First-principles data

Mo3Cu2O12 in R-3c (bands: r2scan) was studied in r²SCAN, where its frontier d-electron bandwidth W equals 0.51 eV, its t_max (frontier d bands) equals 0.091 eV and its energy spread of the frontier d-orbital levels equals 0.00 eV.